Computed values

MACE-MPA-0 (machine-learned potential) run on CaCd2 in P6/mmm finished: average volume per atom = 26.8 Å^3/atom
GFN1-xTB (tight binding) run on CuPt-ordered Ga2PAs (remark: without LO-TO splitting) finished: highest optical phonon frequency at Γ = 303 cm⁻¹